First-principles data

When a pair of neutral O and P atoms in vacuum (lowest electronic state found, spin-unrestricted) is calculated with scalar-relativistic r²SCAN, the number of unpaired electrons (n$_{α}$ − n$_{β}$) at r = 0.35 Å is 1, the number of unpaired electrons (n$_{α}$ − n$_{β}$) at r = 0.4 Å is 1, the number of unpaired electrons (n$_{α}$ − n$_{β}$) at r = 0.45 Å is 1, the number of unpaired electrons (n$_{α}$ − n$_{β}$) at r = 0.5 Å is 1, the number of unpaired electrons (n$_{α}$ − n$_{β}$) at r = 0.6 Å is 1 and the number of unpaired electrons (n$_{α}$ − n$_{β}$) at r = 0.7 Å is 3.
When the aqueous half-reaction [Co(C2H6O7P2)(H2O)4]⁺ + e⁻ ⇌ [Co(C2H6O7P2)(H2O)4] (ligand, in any protonation state: 1-hydroxyethane-1,1-diphosphonate) is calculated with PBE0-D3(BJ)/SMD//B3LYP-D4 with 12 explicit outer waters (remark: the method's mean absolute error on like measurements is 0.19 V), the standard-state reduction potential referenced to SHE is 2.06 V.
When HCN(ads) on Ru(10$\bar{1}$1) is calculated with rev-vdW-DF2, the shortest interfacial C–Ru bond, adsorbate C to surface Ru is 2.13 Å, the shortest interfacial N–Ru bond, adsorbate N to surface Ru is 1.97 Å, the intramolecular C–H bond length of the adsorbed species is 1.10 Å and the intramolecular C–N bond length of the adsorbed species is 1.37 Å.
When a gold interstitial defect (Au$_\text{i}$) in monoclinic hafnium oxide (net spin 1 μB at charge 0 and 0 μB at charge -1) is calculated with r²SCAN (remark: one charge is never the lowest (negative U); one vibration describes it poorly; the host also self-traps holes; such values missed their lab check), the luminescence band width at 0 K for capture of a hole by the defect with charge -1 is 0.40 eV.
When wurtzite AlN with Y on 8.33% of the cation sites ((0001) film at -1% biaxial strain, one quasi-random Al44Y4N48 cell, single domain) is calculated with r²SCAN+rVV10 (remark: this method missed its lab check), the piezoelectric charge constant d$_{33}$,f of a clamped film, perpendicular to the film plane is 4.32 pm/V.
We ran rev-vdW-DF2 on the fragmentation of the cyclic adsorbate C(CH$_{2}$CH$_{3}$)(SiI)CHCHCHCH into ethyl-Cp and SiI adspecies on the silicon-terminated (111) facet of NiSi$_{2}$ (remark: this method missed its lab check) and found that its activation energy from the adsorbed reactant is 0.68 eV.
When an O atom (bonded to 1 H at 0.97 Å, 1 Zn at 2.03 Å and 2 In at 2.12 to 2.33 Å; bonded to the added H; 5.4 Å into the amorphous InGaZnO4 from the interface) at Al on Ga's site with added H (charge +1; 6.1 Å into the amorphous InGaZnO4 from the interface) in a stack of amorphous HfO$_{2}$/amorphous InGaZnO$_{4}$ heterostructure is calculated with HSE06 ΔSCF (remark: atoms' shifts narrowly missed their lab check; one small model of the interface), the O 1s CLS vs. the same atom with the defect absent is 2.67 eV.
We ran LAK + Boltzmann transport with a constant relaxation time on SrIrIn4 (space group Pmma) (r2SCAN structure, axes b < c < a) (remark: the same calculation in r2SCAN missed its lab check on Hall coefficients for a constant mean free path) and found that its normal Hall coefficient at 295 K (low field along a, negative for n-type conduction) is 10.1 ×10⁻¹⁰ m³/C, its 295 K ordinary Hall coeff. (low field, B along b, − for electrons, + for holes) is 11.1 ×10⁻¹⁰ m³/C, its normal Hall coefficient at 295 K in a weak magnetic field parallel to c (negative for n-type conduction) is 6.70 ×10⁻¹⁰ m³/C and its 295 K ordinary Hall coeff. (low field, avg. over directions, − for electrons, + for holes) is 9.27 ×10⁻¹⁰ m³/C.